Computed values

## interface between VPt₃ and β-Ga₂O₃ (001)
r2SCAN with HSE06 band edges results
remark: this method failed its lab check
Schottky barrier height for electrons: 0.58 eV
Schottky barrier height for holes: 3.60 eV

## CuAu₃ (100) on a Sc₃InN (100) substrate
r2SCAN+rVV10 results
interfacial work of separation: 3.12 J/m²
shortest distance across the interface: 2.04 angstrom
ΔΦ (CuAu₃ relative to Sc₃InN): 1.57 eV

## Li (100) on a MgF₂ (100) substrate
r2SCAN+rVV10 results
remark: this method failed a lab check: work of separation
interfacial work of separation: 0.53 J/m²

## AlGaN₂ (100) [wurtzite (11-20)] covered by ferroelectric orthorhombic ZrO₂ (210)
r2SCAN+rVV10 with HSE06 band edges results
valence band offset (ZrO₂ relative to AlGaN₂): -1.28 eV
conduction band offset (ZrO₂ relative to AlGaN₂): -0.17 eV

## BeTe (110) with a Bi (0001) overlayer
r2SCAN+rVV10 with HSE06 band edges results
remark: this method failed a lab check: a barrier's change between two metals on one substrate
Schottky barrier height for electrons: 1.26 eV
Schottky barrier height for holes: 1.12 eV

## Er3Si5 on Si(110), with segregated Sn
r2SCAN results
interfacial energy per unit area (γ_int): 0.59 J/m²

## interstitial F at the C54-TiSi₂(111)/Si(001) interface, 1.12×10¹⁴ per cm²
r2SCAN results
remark: another sort of site lies lower; an idealized interface; this method failed its lab check
interface segregation energy E_seg with respect to bulk Si: -1.99 eV
ΔE_seg from C54-TiSi₂: -3.25 eV
E_bulk(C54-TiSi₂) − E_bulk(Si) of the dopant: 1.25 eV
Schottky barrier height change for electrons relative to the clean interface: 0.03 eV

## ZnSiAs₂ (110) covered by Ga₂AsP (100) [zincblende (110)]
HSE06 results
remark: not checked against measurements
valence band offset (Ga₂AsP relative to ZnSiAs₂): -0.06 eV
conduction band offset (Ga₂AsP relative to ZnSiAs₂): 0.01 eV

## TiAl₃ (101) on a K₂Te (111) substrate
r2SCAN+rVV10 results
shortest distance across the interface: 2.65 angstrom
interface dipole: 2.19 eV

## KLuS₂ (0001) covered by InSb (110)
r2SCAN+rVV10 with HSE06 band edges results
valence band offset (InSb relative to KLuS₂): -0.37 eV
conduction band offset (InSb relative to KLuS₂): -3.56 eV

## Pd₄S (100) on a KErS₂ (101̄4) substrate
r2SCAN+rVV10 results
shortest distance across the interface: 2.34 angstrom
interface dipole: 1.23 eV

## interface between ZrSi₂ and GaN (0001)
r2SCAN results
interfacial energy per unit area (γ_int): 1.07 J/m²

## Hf2Ni on N-terminated diamond(001)
r2SCAN results
interfacial energy per unit area (γ_int): 1.54 J/m²

## ZrPt3 on Si(001)
r2SCAN results
interfacial energy per unit area (γ_int): 0.01 J/m²

## NbTe₄ (100) on an YPtSb (110) substrate
r2SCAN+rVV10 results
remark: this method failed a lab check: work of separation
interfacial work of separation: 1.00 J/m²

## interface between WSi₂ and AlN (0001)
r2SCAN with HSE06 band edges results
remark: this method failed its lab check
Schottky barrier height for electrons: 2.99 eV
Schottky barrier height for holes: 2.62 eV